Relaxed structures from a DFT study of an adatom of F on the S face on free-standing monolayer WSSe (Janus 2H)

They can include metastable forms and reference structures, such as a clean host or a free molecule. Learned potentials proposed many of the starting structures, and made any amorphous part.

A slab (FS36Se36W36, charge -1), relaxed in HSE06:
109
Lattice="19.3317 0 0 -9.6658 16.7417 0 0 0 19" pbc="T T F"
Se 9.666 13.03 7.047
Se -8.061 15.807 7.048
Se 8.062 15.807 7.047
Se 0 1.857 7.058
Se 3.219 1.861 7.054
Se 6.443 1.859 7.059
Se 9.665 1.858 7.06
Se 12.889 1.859 7.057
Se 16.114 1.861 7.052
Se -1.608 4.651 7.064
Se 1.609 4.65 7.064
Se 4.83 4.652 7.062
Se 8.053 4.651 7.06
Se 11.278 4.651 7.059
Se 14.502 4.652 7.06
Se -3.219 7.442 7.067
Se 0 7.442 7.07
Se 3.22 7.442 7.067
Se 6.442 7.443 7.061
Se 9.666 7.442 7.058
Se 12.891 7.443 7.061
Se -4.831 10.233 7.065
Se -1.61 10.231 7.071
Se 1.61 10.231 7.071
Se 4.832 10.233 7.065
Se 8.053 10.234 7.053
Se 11.281 10.234 7.054
Se -6.446 13.023 7.06
Se -3.223 13.019 7.066
Se 0 13.019 7.069
Se 3.223 13.019 7.065
Se 6.447 13.023 7.058
Se -4.834 15.807 7.055
Se -1.611 15.808 7.063
Se 1.611 15.808 7.062
Se 4.834 15.808 7.053
W 12.891 -0.001 8.749
W 4.831 2.788 8.75
W 14.501 2.788 8.748
W 8.056 8.374 8.749
W 11.277 8.374 8.749
W 9.666 11.174 8.737
W -6.454 16.735 8.739
W 6.455 16.736 8.737
W 6.441 -0.001 8.751
W 9.666 -0.002 8.754
W -1.61 2.787 8.751
W 1.609 2.787 8.752
W 8.054 2.79 8.751
W 11.278 2.79 8.75
W -3.22 5.58 8.756
W 0 5.58 8.759
W 3.221 5.58 8.757
W 6.443 5.581 8.753
W 9.666 5.582 8.751
W 12.889 5.581 8.752
W -4.833 8.372 8.757
W -1.61 8.371 8.763
W 1.611 8.371 8.763
W 4.834 8.372 8.757
W -6.446 11.164 8.753
W -3.222 11.161 8.761
W 0 11.161 8.764
W 3.223 11.161 8.76
W 6.447 11.164 8.752
W -4.836 13.952 8.754
W -1.612 13.951 8.759
W 1.613 13.951 8.758
W 4.837 13.952 8.752
W 8.065 13.957 8.753
W 11.267 13.957 8.754
W 9.666 16.73 8.753
S 0 1.85 10.277
S 3.217 1.848 10.273
S 16.114 1.848 10.272
S 6.441 1.859 10.276
S 9.666 1.861 10.277
S 12.891 1.859 10.274
S -1.611 4.644 10.281
S 1.611 4.644 10.282
S 4.833 4.647 10.28
S 14.499 4.646 10.278
S 8.055 4.651 10.277
S 11.277 4.651 10.276
S -3.224 7.439 10.285
S 0 7.438 10.289
S 3.225 7.439 10.285
S 6.448 7.443 10.279
S 9.666 7.445 10.275
S 12.884 7.443 10.279
S -4.838 10.233 10.283
S -1.612 10.231 10.289
S 1.613 10.232 10.289
S 4.839 10.234 10.282
S 8.064 10.242 10.273
S 11.268 10.242 10.273
S -6.453 13.026 10.279
S -3.227 13.024 10.284
S 0.001 13.024 10.286
S 3.228 13.025 10.283
S 6.453 13.027 10.277
S 9.666 13.041 10.29
S -8.07 15.803 10.287
S -4.846 15.814 10.275
S -1.614 15.814 10.281
S 1.616 15.814 10.28
S 4.846 15.814 10.272
S 8.07 15.802 10.287
F 9.66 14.862 11.953

A slab (FS36Se36W36, charge -2, net moment 1 μB), relaxed in r2SCAN+rVV10:
109
Lattice="19.4011 0 0 -9.7005 16.8018 0 0 0 19" pbc="T T F"
Se 0 1.861 7.022
Se 3.229 1.865 7.019
Se 6.466 1.866 7.022
Se 9.701 1.865 7.023
Se 12.936 1.866 7.022
Se 16.172 1.865 7.018
Se -1.615 4.665 7.026
Se 1.615 4.664 7.026
Se 4.848 4.667 7.023
Se 8.083 4.667 7.023
Se 11.319 4.668 7.023
Se 14.553 4.667 7.023
Se -3.232 7.468 7.028
Se 0 7.467 7.028
Se 3.233 7.467 7.028
Se 6.466 7.469 7.023
Se 9.701 7.469 7.023
Se 12.936 7.469 7.023
Se -4.851 10.27 7.026
Se -1.617 10.268 7.028
Se 1.618 10.268 7.029
Se 4.851 10.271 7.026
Se 8.083 10.271 7.017
Se 11.318 10.272 7.017
Se -6.472 13.07 7.023
Se -3.236 13.067 7.025
Se 0 13.067 7.028
Se 3.237 13.067 7.025
Se 6.472 13.07 7.024
Se 9.701 13.077 7.012
Se -8.091 15.864 7.012
Se -4.853 15.865 7.018
Se -1.618 15.866 7.024
Se 1.618 15.866 7.024
Se 4.854 15.865 7.018
Se 8.092 15.864 7.013
W 6.464 -0.002 8.715
W -1.615 2.795 8.717
W 1.615 2.796 8.718
W 4.848 2.798 8.716
W 8.084 2.799 8.716
W 11.318 2.8 8.717
W 14.555 2.799 8.716
W -3.233 5.598 8.72
W 0.001 5.599 8.723
W 3.233 5.598 8.719
W 6.466 5.601 8.718
W 9.701 5.601 8.718
W 12.936 5.601 8.717
W -4.852 8.402 8.721
W -1.616 8.401 8.722
W 1.616 8.4 8.723
W 4.852 8.403 8.721
W 8.083 8.406 8.714
W 11.319 8.405 8.715
W -3.234 11.203 8.722
W 0 11.2 8.724
W 3.235 11.202 8.721
W 6.472 11.202 8.718
W 9.7 11.216 8.706
W 12.93 11.204 8.717
W -4.854 14.002 8.718
W -1.619 14.001 8.719
W 1.62 14.001 8.72
W 4.854 14.003 8.719
W 8.098 14.008 8.721
W 11.305 14.008 8.722
W -6.481 16.793 8.705
W 0 16.8 8.719
W 3.238 16.799 8.714
W 6.48 16.793 8.706
W 9.701 16.788 8.722
S 0 1.856 10.246
S 3.229 1.854 10.24
S 6.465 1.865 10.241
S 9.7 1.867 10.243
S 12.938 1.864 10.241
S 16.174 1.855 10.241
S -1.616 4.661 10.246
S 1.618 4.662 10.247
S 4.849 4.664 10.245
S 8.083 4.666 10.243
S 11.319 4.667 10.243
S 14.551 4.664 10.245
S -3.234 7.467 10.247
S 0 7.466 10.25
S 3.235 7.465 10.247
S 6.471 7.47 10.245
S 9.7 7.472 10.24
S 12.931 7.469 10.245
S -4.855 10.271 10.246
S -1.618 10.267 10.249
S 1.619 10.268 10.249
S 4.854 10.271 10.247
S 8.092 10.276 10.242
S 11.31 10.278 10.241
S -6.477 13.072 10.245
S -3.237 13.07 10.247
S 0 13.07 10.247
S 3.238 13.069 10.247
S 6.477 13.073 10.244
S -4.863 15.87 10.24
S -1.621 15.868 10.244
S 1.622 15.869 10.244
S 4.862 15.871 10.241
S 9.701 13.088 10.26
S -8.1 15.858 10.26
S 8.1 15.858 10.259
F 9.707 14.929 11.988

A slab (FS36Se36W36, charge +1), relaxed in HSE06:
109
Lattice="19.3317 0 0 -9.6658 16.7417 0 0 0 19" pbc="T T F"
Se 0.01 1.871 7.191
Se 3.228 1.857 7.191
Se 6.45 1.858 7.182
Se 9.671 1.858 7.182
Se 12.893 1.857 7.192
Se 16.111 1.871 7.191
Se 4.84 4.647 7.182
Se 8.06 4.647 7.181
Se 11.281 4.647 7.182
Se -1.605 4.651 7.189
Se 1.62 4.652 7.185
Se 14.501 4.652 7.185
Se -3.217 7.439 7.181
Se 0.006 7.439 7.181
Se 3.228 7.437 7.181
Se 6.451 7.437 7.182
Se 9.67 7.437 7.182
Se 12.893 7.437 7.181
Se -4.826 10.227 7.18
Se -1.605 10.228 7.18
Se 1.616 10.227 7.181
Se 4.836 10.223 7.185
Se 8.06 10.228 7.191
Se 11.285 10.222 7.185
Se -6.435 13.016 7.189
Se -3.215 13.018 7.181
Se 0.004 13.018 7.181
Se 3.224 13.016 7.189
Se 6.439 13.008 7.191
Se 9.682 13.007 7.191
Se -8.035 15.805 7.191
Se -4.821 15.808 7.185
Se -1.605 15.809 7.181
Se 1.61 15.809 7.185
Se 4.824 15.805 7.191
Se 8.06 15.808 7.246
W 0.061 0.028 8.898
W 6.453 -0.001 8.877
W 9.668 -0.001 8.877
W 16.06 0.029 8.899
W -1.605 2.792 8.889
W 1.618 2.799 8.886
W 4.842 2.789 8.879
W 8.06 2.788 8.876
W 11.279 2.789 8.879
W 14.503 2.799 8.886
W -3.22 5.582 8.879
W 0.009 5.582 8.879
W 3.231 5.579 8.877
W 6.45 5.577 8.876
W 9.671 5.577 8.876
W 12.89 5.579 8.877
W -4.827 8.368 8.875
W -1.605 8.368 8.875
W 1.616 8.368 8.876
W 4.839 8.364 8.877
W 8.06 8.364 8.879
W 11.282 8.364 8.877
W -6.435 11.153 8.879
W -3.216 11.158 8.875
W 0.005 11.158 8.875
W 3.225 11.153 8.879
W 6.44 11.15 8.886
W 9.681 11.15 8.886
W -8.045 13.946 8.889
W -4.821 13.948 8.879
W -1.605 13.948 8.876
W 1.61 13.948 8.879
W 4.834 13.946 8.889
W 8.061 13.885 8.898
W -6.427 16.734 8.886
W 3.216 16.734 8.886
S 8.061 15.808 10.234
S 0.016 1.89 10.423
S 3.235 1.861 10.409
S 6.453 1.859 10.405
S 9.668 1.859 10.405
S 12.885 1.862 10.409
S 16.105 1.89 10.423
S 4.842 4.649 10.405
S 8.061 4.647 10.403
S 11.279 4.649 10.405
S -1.605 4.659 10.407
S 1.622 4.66 10.408
S 14.499 4.66 10.409
S -3.216 7.442 10.404
S 0.006 7.442 10.404
S 3.227 7.438 10.404
S 6.45 7.434 10.405
S 9.671 7.434 10.405
S 12.894 7.438 10.404
S -4.824 10.226 10.404
S -1.605 10.228 10.401
S 1.613 10.226 10.404
S 4.83 10.217 10.408
S 8.061 10.219 10.409
S 11.291 10.217 10.408
S -6.428 13.012 10.407
S -3.213 13.016 10.404
S 0.002 13.016 10.404
S 3.217 13.012 10.407
S 6.426 12.993 10.423
S 9.695 12.993 10.423
S -8.015 15.801 10.423
S -4.813 15.806 10.408
S -1.605 15.808 10.404
S 1.603 15.807 10.409
S 4.805 15.801 10.424
F 8.064 15.806 11.82

A slab (FS36Se36W36, net moment 1 μB), relaxed in HSE06:
109
Lattice="19.3317 0 0 -9.6658 16.7417 0 0 0 19" pbc="T T F"
Se 0 1.87 7.032
Se 3.221 1.872 7.03
Se 6.444 1.869 7.03
Se 9.666 1.869 7.029
Se 12.888 1.869 7.03
Se 16.11 1.872 7.03
Se -1.611 4.662 7.03
Se 1.611 4.662 7.03
Se 4.833 4.661 7.029
Se 8.055 4.66 7.029
Se 11.277 4.66 7.029
Se 14.499 4.661 7.029
Se -3.222 7.453 7.031
Se 0 7.453 7.031
Se 3.222 7.453 7.031
Se 6.443 7.451 7.031
Se 9.666 7.451 7.032
Se 12.889 7.451 7.031
Se -4.835 10.243 7.036
Se -1.611 10.243 7.033
Se 1.612 10.243 7.033
Se 4.835 10.243 7.035
Se 8.056 10.241 7.037
Se 11.276 10.241 7.037
Se -6.446 13.031 7.042
Se -3.223 13.032 7.035
Se 0 13.032 7.033
Se 3.224 13.032 7.035
Se 6.446 13.031 7.041
Se 9.666 13.035 7.037
Se -8.056 15.822 7.037
Se -4.835 15.82 7.035
Se -1.612 15.821 7.032
Se 1.612 15.821 7.032
Se 4.835 15.82 7.035
Se 8.056 15.822 7.037
W 0 0.014 8.73
W 3.222 0.015 8.727
W 6.444 0.01 8.725
W 9.666 0.01 8.724
W 12.888 0.01 8.725
W 16.109 0.015 8.727
W -1.611 2.803 8.724
W 1.611 2.803 8.724
W 4.833 2.801 8.723
W 8.055 2.8 8.722
W 11.277 2.8 8.722
W 14.499 2.801 8.723
W -3.222 5.591 8.723
W 0 5.592 8.723
W 3.222 5.591 8.723
W 6.444 5.59 8.723
W 9.666 5.589 8.723
W 12.888 5.59 8.723
W -4.833 8.38 8.726
W -1.611 8.382 8.725
W 1.611 8.382 8.725
W 4.833 8.38 8.726
W 8.053 8.376 8.727
W 11.279 8.376 8.727
W -6.444 11.17 8.733
W -3.221 11.171 8.728
W 0 11.172 8.727
W 3.222 11.171 8.728
W 6.444 11.17 8.733
W 9.666 11.167 8.73
W -8.057 13.968 8.74
W -4.832 13.961 8.731
W -1.611 13.962 8.727
W 1.611 13.962 8.727
W 4.833 13.961 8.731
W 8.057 13.968 8.739
S 6.444 1.871 10.249
S 9.666 1.871 10.249
S 12.888 1.871 10.249
S 1.611 4.663 10.25
S 4.833 4.661 10.249
S 8.055 4.659 10.249
S 11.277 4.659 10.249
S 14.499 4.661 10.249
S 9.666 13.06 10.233
S 0 1.876 10.253
S 3.223 1.875 10.251
S 16.109 1.875 10.251
S -1.611 4.663 10.25
S 6.442 7.447 10.252
S 9.666 7.446 10.252
S 12.89 7.447 10.252
S -3.221 7.45 10.251
S 0 7.451 10.251
S 3.222 7.45 10.251
S -4.831 10.239 10.255
S -1.61 10.241 10.253
S 1.61 10.241 10.253
S 4.831 10.239 10.255
S 8.051 10.232 10.256
S 11.281 10.232 10.256
S -6.438 13.029 10.261
S -3.219 13.032 10.255
S 0 13.032 10.253
S 3.22 13.031 10.255
S 6.439 13.029 10.261
S -8.05 15.835 10.258
S -4.833 15.825 10.254
S -1.611 15.823 10.252
S 1.611 15.823 10.252
S 4.833 15.825 10.254
S 8.05 15.835 10.257
F 9.663 13.687 11.971

A slab (FS36Se36W36, net moment 1 μB), relaxed in HSE06:
109
Lattice="19.3317 0 0 -9.6658 16.7417 0 0 0 19" pbc="T T F"
Se -0.007 1.861 7.037
Se 3.214 1.862 7.03
Se 6.437 1.863 7.026
Se 9.66 1.863 7.025
Se 12.883 1.863 7.027
Se 16.104 1.863 7.032
Se -1.615 4.651 7.031
Se 1.605 4.652 7.031
Se 4.826 4.653 7.028
Se 8.048 4.654 7.026
Se 11.271 4.654 7.025
Se 14.494 4.655 7.026
Se -3.226 7.443 7.027
Se -0.004 7.442 7.029
Se 3.217 7.443 7.029
Se 6.438 7.445 7.028
Se 9.659 7.445 7.026
Se 12.883 7.444 7.025
Se -4.837 10.233 7.026
Se -1.615 10.233 7.027
Se 1.607 10.233 7.029
Se 4.828 10.235 7.031
Se 8.049 10.237 7.03
Se 11.273 10.233 7.026
Se -6.449 13.024 7.028
Se -3.226 13.023 7.026
Se -0.004 13.023 7.027
Se 3.219 13.024 7.031
Se 6.44 13.026 7.037
Se 9.661 13.025 7.033
Se -8.061 15.813 7.033
Se -4.837 15.813 7.026
Se -1.616 15.814 7.025
Se 1.605 15.814 7.026
Se 4.828 15.815 7.032
Se 8.052 15.813 7.032
W 3.221 0.001 8.722
W 6.439 0.003 8.719
W 9.659 0.003 8.719
W 12.877 0.004 8.722
W 16.101 0.005 8.726
W 1.605 2.794 8.727
W 4.827 2.793 8.721
W 8.049 2.793 8.719
W 11.27 2.794 8.719
W 14.49 2.798 8.722
W 17.714 2.794 8.728
W -0.005 5.584 8.724
W 3.217 5.583 8.723
W 6.438 5.584 8.72
W 9.66 5.584 8.719
W 12.882 5.584 8.719
W 16.104 5.584 8.722
W -1.616 8.373 8.721
W 1.606 8.373 8.722
W 4.828 8.374 8.723
W 8.05 8.374 8.721
W 11.272 8.373 8.719
W 14.494 8.373 8.719
W -3.226 11.163 8.719
W -0.005 11.164 8.721
W 3.216 11.164 8.724
W 6.438 11.164 8.727
W 9.664 11.161 8.722
W 12.884 11.162 8.72
W -8.057 13.952 8.725
W -4.836 13.953 8.72
W -1.616 13.954 8.719
W 1.605 13.954 8.722
W 4.826 13.955 8.728
W 8.056 13.953 8.735
W 9.665 16.74 8.735
S 3.219 1.861 10.25
S 6.439 1.863 10.246
S 9.659 1.864 10.245
S 12.879 1.865 10.247
S 4.829 4.653 10.248
S 8.05 4.653 10.245
S 11.27 4.654 10.245
S 14.491 4.657 10.248
S -3.228 7.444 10.247
S -0.006 7.445 10.249
S 3.217 7.443 10.249
S 6.439 7.443 10.248
S 9.661 7.443 10.246
S 12.882 7.444 10.245
S -4.837 10.233 10.246
S -1.616 10.234 10.247
S 1.605 10.234 10.249
S 8.052 10.232 10.25
S 11.275 10.231 10.247
S -6.444 13.021 10.248
S -3.226 13.023 10.246
S -0.006 13.024 10.247
S -4.833 15.813 10.247
S -1.616 15.814 10.245
S 1.601 15.815 10.248
S 8.073 15.801 10.229
S -0.005 1.869 10.256
S 16.098 1.871 10.251
S -1.618 4.656 10.251
S 1.606 4.655 10.251
S 4.826 10.232 10.251
S 3.213 13.024 10.251
S 6.434 13.021 10.256
S 9.67 13.013 10.253
S -8.046 15.811 10.253
S 4.817 15.815 10.251
F 8.589 15.501 11.975

A slab (FS36Se36W36, charge -1), relaxed in HSE06:
109
Lattice="19.3317 0 0 -9.6658 16.7417 0 0 0 19" pbc="T T F"
Se 9.657 13.035 7.047
Se -8.072 15.813 7.046
Se 8.053 15.813 7.046
Se -0.009 1.862 7.057
Se 3.209 1.866 7.052
Se 6.434 1.865 7.057
Se 9.657 1.864 7.059
Se 12.88 1.865 7.056
Se 16.104 1.866 7.052
Se -1.618 4.655 7.06
Se 1.6 4.654 7.06
Se 4.822 4.656 7.059
Se 8.045 4.656 7.059
Se 11.269 4.656 7.059
Se 14.492 4.656 7.058
Se -3.23 7.447 7.062
Se -0.009 7.446 7.063
Se 3.212 7.447 7.062
Se 6.433 7.447 7.059
Se 9.657 7.447 7.057
Se 12.88 7.447 7.059
Se -4.842 10.238 7.06
Se -1.62 10.236 7.063
Se 1.602 10.236 7.063
Se 4.824 10.238 7.061
Se 8.043 10.239 7.052
Se 11.27 10.239 7.052
Se -6.456 13.029 7.057
Se -3.233 13.026 7.06
Se -0.009 13.025 7.062
Se 3.215 13.025 7.06
Se 6.438 13.028 7.057
Se -4.843 15.813 7.052
Se -1.62 15.815 7.059
Se 1.602 15.815 7.059
Se 4.825 15.813 7.052
W 3.201 -0.002 8.736
W 6.432 0.004 8.747
W 12.881 0.004 8.747
W 16.112 -0.001 8.736
W 1.601 2.792 8.75
W 4.821 2.794 8.747
W 8.045 2.795 8.75
W 11.269 2.795 8.75
W 14.492 2.794 8.747
W 17.713 2.792 8.749
W 9.657 5.587 8.75
W 8.046 8.379 8.748
W 11.267 8.379 8.747
W 6.437 11.169 8.75
W 9.657 11.179 8.736
W 12.877 11.169 8.75
W -4.845 13.957 8.75
W 4.827 13.957 8.75
W 9.657 0.004 8.751
W -0.009 5.585 8.754
W 3.212 5.585 8.753
W 6.433 5.587 8.751
W 12.88 5.587 8.751
W 16.102 5.585 8.753
W -1.62 8.376 8.756
W 1.602 8.376 8.756
W 4.824 8.378 8.753
W 14.49 8.377 8.753
W -3.231 11.167 8.754
W -0.009 11.166 8.756
W 3.213 11.167 8.754
W -1.621 13.956 8.753
W 1.603 13.956 8.753
W 8.056 13.963 8.753
W 11.258 13.963 8.752
W 9.657 16.735 8.753
S -0.009 1.856 10.276
S 3.208 1.853 10.271
S 6.431 1.863 10.273
S 9.657 1.865 10.276
S 12.882 1.863 10.273
S 16.105 1.853 10.271
S -1.62 4.651 10.278
S 1.601 4.651 10.278
S 4.823 4.652 10.277
S 8.045 4.656 10.276
S 11.268 4.656 10.276
S 14.491 4.652 10.276
S -3.232 7.445 10.28
S -0.009 7.445 10.282
S 3.214 7.445 10.28
S 6.437 7.449 10.277
S 9.657 7.45 10.273
S 12.876 7.449 10.277
S -4.846 10.239 10.278
S -1.621 10.237 10.282
S 1.603 10.237 10.282
S 4.828 10.239 10.278
S 8.054 10.247 10.271
S 11.26 10.246 10.271
S -6.461 13.031 10.276
S -3.235 13.029 10.278
S -0.009 13.028 10.28
S 3.217 13.029 10.278
S 6.443 13.032 10.276
S 9.657 13.044 10.287
S -8.08 15.807 10.287
S -4.855 15.819 10.271
S -1.624 15.817 10.277
S 1.606 15.817 10.276
S 4.837 15.819 10.271
S 8.061 15.808 10.287
F 9.656 14.893 11.954

A slab (FS36Se36W36, charge +1), relaxed in rev-vdW-DF2:
109
Lattice="19.4273 0 0 -9.7137 16.8245 0 0 0 19" pbc="T T F"
Se 0.003 1.882 7.15
Se 3.238 1.869 7.149
Se 6.476 1.871 7.137
Se 9.714 1.871 7.137
Se 12.952 1.869 7.148
Se 16.186 1.882 7.15
Se -1.619 4.677 7.147
Se 1.622 4.678 7.142
Se 4.859 4.673 7.138
Se 8.095 4.674 7.136
Se 11.331 4.673 7.137
Se 14.568 4.678 7.142
Se -3.238 7.478 7.138
Se 0.001 7.478 7.138
Se 3.239 7.477 7.138
Se 6.477 7.477 7.138
Se 9.713 7.477 7.138
Se 12.951 7.477 7.138
Se -4.857 10.281 7.138
Se -1.619 10.282 7.137
Se 1.619 10.281 7.138
Se 4.855 10.277 7.142
Se 8.095 10.282 7.149
Se 11.335 10.277 7.143
Se -6.473 13.084 7.147
Se -3.237 13.086 7.138
Se -0.001 13.085 7.137
Se 3.235 13.084 7.147
Se 6.467 13.077 7.15
Se -8.082 15.886 7.15
Se -4.852 15.89 7.142
Se -1.619 15.891 7.137
Se 1.614 15.89 7.142
Se 4.845 15.886 7.15
Se 9.723 13.077 7.15
Se 8.095 15.89 7.192
W 0.052 0.03 8.879
W 6.479 0.003 8.855
W 9.71 0.003 8.855
W 16.138 0.03 8.879
W -1.619 2.809 8.869
W 1.622 2.816 8.865
W 4.861 2.806 8.857
W 8.095 2.805 8.853
W 11.329 2.806 8.857
W 14.568 2.816 8.865
W -3.241 5.613 8.858
W 0.004 5.613 8.858
W 3.242 5.61 8.855
W 6.477 5.608 8.853
W 9.713 5.608 8.853
W 12.948 5.61 8.855
W -4.857 8.412 8.854
W -1.619 8.413 8.853
W 1.62 8.412 8.854
W 4.858 8.408 8.855
W 8.095 8.408 8.858
W 11.332 8.408 8.856
W -6.473 11.211 8.858
W -3.238 11.216 8.853
W 0 11.216 8.853
W 3.236 11.211 8.858
W 6.467 11.208 8.866
W 9.723 11.208 8.866
W -8.09 14.018 8.869
W -4.851 14.021 8.858
W -1.619 14.021 8.853
W 1.613 14.021 8.857
W 4.853 14.018 8.869
W 8.095 13.961 8.879
W -6.464 16.821 8.865
W 3.227 16.821 8.865
S 8.095 15.89 10.224
S 0.011 1.902 10.418
S 3.247 1.875 10.403
S 6.48 1.872 10.398
S 9.71 1.872 10.397
S 12.943 1.874 10.403
S 16.179 1.902 10.418
S -1.619 4.686 10.402
S 1.625 4.687 10.402
S 4.861 4.676 10.398
S 8.095 4.673 10.395
S 11.329 4.675 10.398
S 14.565 4.686 10.402
S -3.238 7.482 10.398
S 0.001 7.482 10.397
S 3.238 7.477 10.397
S 6.476 7.473 10.398
S 9.714 7.473 10.398
S 12.952 7.477 10.397
S -4.853 10.279 10.398
S -1.619 10.282 10.395
S 1.615 10.279 10.397
S 4.849 10.27 10.402
S 8.095 10.272 10.404
S 11.341 10.27 10.403
S -6.465 13.08 10.402
S -3.234 13.084 10.397
S -0.004 13.084 10.397
S 3.227 13.08 10.401
S 6.453 13.061 10.418
S 9.737 13.061 10.418
S -8.061 15.883 10.418
S -4.842 15.889 10.402
S -1.619 15.89 10.396
S 1.605 15.888 10.402
S 4.824 15.882 10.417
F 8.097 15.889 11.864

A slab (FS36Se36W36, net moment 1 μB), relaxed in rev-vdW-DF2:
109
Lattice="19.4273 0 0 -9.7137 16.8245 0 0 0 19" pbc="T T F"
Se 0 1.868 6.99
Se 3.237 1.868 6.986
Se 6.476 1.869 6.982
Se 9.715 1.869 6.982
Se 12.953 1.868 6.985
Se 16.19 1.868 6.99
Se -1.617 4.671 6.987
Se 1.62 4.672 6.986
Se 4.857 4.673 6.983
Se 8.095 4.673 6.982
Se 11.333 4.673 6.982
Se 14.572 4.674 6.983
Se -3.235 7.476 6.983
Se 0.002 7.476 6.984
Se 3.24 7.477 6.984
Se 6.477 7.478 6.983
Se 9.714 7.477 6.982
Se 12.953 7.477 6.981
Se -4.854 10.28 6.982
Se -1.616 10.28 6.983
Se 1.621 10.281 6.984
Se 4.858 10.282 6.986
Se 8.095 10.283 6.986
Se 11.336 10.281 6.982
Se -6.474 13.085 6.983
Se -3.236 13.084 6.982
Se 0.003 13.084 6.983
Se 3.241 13.086 6.987
Se 6.477 13.086 6.99
Se 9.716 13.086 6.986
Se -8.093 15.888 6.986
Se -4.854 15.888 6.982
Se -1.617 15.889 6.981
Se 1.62 15.888 6.983
Se 4.859 15.89 6.99
Se 8.097 15.888 6.975
W 6.478 -0.001 8.696
W 9.714 -0.001 8.697
W 12.946 0 8.701
W 16.192 -0.001 8.705
W -1.618 2.804 8.705
W 1.621 2.805 8.703
W 4.858 2.803 8.698
W 8.096 2.804 8.696
W 11.333 2.804 8.698
W 14.568 2.809 8.701
W -3.237 5.608 8.699
W 0.002 5.608 8.701
W 3.24 5.607 8.699
W 6.477 5.608 8.698
W 9.715 5.608 8.696
W 12.952 5.608 8.697
W -4.855 8.411 8.697
W -1.617 8.411 8.698
W 1.621 8.411 8.699
W 4.858 8.411 8.699
W 8.096 8.412 8.698
W 11.334 8.411 8.696
W -6.473 11.215 8.697
W -3.236 11.215 8.697
W 0.002 11.215 8.698
W 3.239 11.215 8.7
W 6.476 11.214 8.703
W 9.719 11.212 8.699
W -8.091 14.018 8.701
W -4.854 14.019 8.697
W -1.617 14.019 8.697
W 1.62 14.02 8.699
W 4.858 14.02 8.705
W 8.101 14.022 8.707
W -6.469 16.822 8.699
W 9.715 16.818 8.707
S 0.003 1.873 10.246
S 3.241 1.867 10.242
S 6.478 1.868 10.238
S 9.713 1.869 10.238
S 12.949 1.871 10.242
S 16.186 1.877 10.244
S -1.618 4.676 10.243
S 1.621 4.675 10.243
S 4.859 4.672 10.24
S 8.096 4.673 10.238
S 11.333 4.674 10.238
S 14.57 4.678 10.242
S -3.237 7.478 10.24
S 0.001 7.478 10.241
S 3.24 7.477 10.241
S 6.478 7.476 10.24
S 9.716 7.477 10.238
S 12.953 7.477 10.238
S -4.854 10.28 10.239
S -1.617 10.281 10.239
S 1.619 10.281 10.241
S 4.857 10.279 10.243
S 8.098 10.28 10.242
S 11.337 10.278 10.24
S -6.471 13.083 10.24
S -3.235 13.084 10.239
S 0 13.085 10.24
S 3.237 13.084 10.243
S 6.474 13.081 10.246
S 9.722 13.077 10.243
S -8.082 15.887 10.243
S -4.851 15.887 10.24
S -1.618 15.889 10.238
S 1.615 15.889 10.241
S 4.848 15.889 10.244
S 8.118 15.876 10.204
F 8.564 15.619 12.025

A slab (FS36Se36W36, charge -1), relaxed in rev-vdW-DF2:
109
Lattice="19.4273 0 0 -9.7137 16.8245 0 0 0 19" pbc="T T F"
Se 0.001 1.867 7.029
Se 3.235 1.87 7.026
Se 6.476 1.869 7.032
Se 9.715 1.868 7.035
Se 12.953 1.868 7.033
Se 16.193 1.869 7.027
Se -1.617 4.673 7.036
Se 1.617 4.672 7.035
Se 4.855 4.675 7.033
Se 8.094 4.674 7.034
Se 11.334 4.674 7.035
Se 14.573 4.674 7.034
Se -3.237 7.478 7.038
Se -0.001 7.478 7.039
Se 3.236 7.478 7.038
Se 6.473 7.479 7.034
Se 9.713 7.479 7.032
Se 12.953 7.479 7.034
Se -4.857 10.284 7.035
Se -1.619 10.281 7.039
Se 1.618 10.281 7.039
Se 4.856 10.284 7.036
Se 8.091 10.284 7.027
Se 11.334 10.284 7.026
Se -6.478 13.087 7.029
Se -3.24 13.084 7.035
Se 0 13.084 7.038
Se 3.239 13.084 7.036
Se 6.477 13.087 7.029
Se 9.713 13.093 7.017
Se -8.1 15.886 7.017
Se -4.857 15.887 7.025
Se -1.618 15.887 7.034
Se 1.62 15.887 7.035
Se 4.858 15.886 7.028
Se 8.101 15.886 7.017
W -1.617 2.8 8.745
W 1.618 2.8 8.745
W 4.854 2.803 8.743
W 8.094 2.803 8.747
W 11.334 2.803 8.747
W 14.574 2.802 8.745
W 3.236 5.607 8.75
W 6.474 5.609 8.748
W 9.714 5.609 8.747
W 12.954 5.609 8.748
W -4.857 8.414 8.75
W 8.094 8.415 8.744
W 11.332 8.416 8.744
W -6.479 11.219 8.745
W 6.477 11.219 8.746
W 9.713 11.23 8.731
W -4.861 14.021 8.744
W -1.62 14.019 8.75
W 4.861 14.021 8.746
W 8.106 14.027 8.745
W 11.322 14.026 8.744
W -6.486 16.818 8.73
W -3.24 16.823 8.743
W 0 16.822 8.748
W 3.241 16.822 8.745
W 6.489 16.817 8.732
W 9.714 16.812 8.744
W -3.236 5.608 8.75
W 0 5.608 8.751
W -1.619 8.412 8.753
W 1.618 8.412 8.753
W 4.856 8.413 8.75
W -3.239 11.216 8.751
W 0 11.216 8.753
W 3.238 11.216 8.752
W 1.62 14.019 8.751
S 0.001 1.857 10.286
S 3.233 1.856 10.282
S 6.472 1.867 10.285
S 9.714 1.868 10.288
S 12.956 1.867 10.286
S 16.196 1.856 10.283
S -1.618 4.668 10.29
S 1.618 4.668 10.29
S 4.855 4.67 10.288
S 8.094 4.674 10.288
S 11.334 4.674 10.288
S 14.572 4.67 10.289
S -3.239 7.477 10.292
S -0.001 7.476 10.294
S 3.238 7.476 10.292
S 6.478 7.48 10.289
S 9.713 7.482 10.285
S 12.949 7.481 10.289
S -4.862 10.285 10.289
S -1.621 10.282 10.294
S 1.619 10.282 10.295
S 4.861 10.285 10.291
S 8.102 10.293 10.283
S 11.324 10.293 10.282
S -6.486 13.091 10.285
S -3.244 13.088 10.289
S 0 13.087 10.292
S 3.243 13.088 10.291
S 6.486 13.092 10.286
S 9.714 13.109 10.298
S -8.113 15.879 10.297
S -4.87 15.891 10.281
S -1.623 15.89 10.288
S 1.623 15.89 10.29
S 4.872 15.891 10.283
S 8.118 15.877 10.3
F 9.715 14.96 11.983
